Simulation summary

| Crystal | Space group | Theory | Remark | Result |
|---|---|---|---|---|
| Fe7Pt | Pmmm | LDA | doubtful: it includes the strain energy of another functional's geometry | energy of formation 0.11 eV/atom |
| NbWPtCu | Pmm2 | MS2 | doubtful: it includes the strain energy of another functional's geometry | energy of formation -0.12 eV/atom |
| IrCo3 | Pm-3m | r2SCAN+rVV10 | doubtful | density of states within about 0.2 eV of the Fermi level 0.837 states/eV per atom; spin polarisation near the Fermi level -47.26 % |
| Fe7InN2 | P4/mmm | HSE06 | - | computed band gap 0.00 eV |